Calculated properties

At the PBEsol level, hexagonal GaHf₂N [P6₃/mmc] (+1% uniaxial strain along [1-100]) (remark: without LO-TO splitting) shows a highest zone-center phonon of 551 cm-1.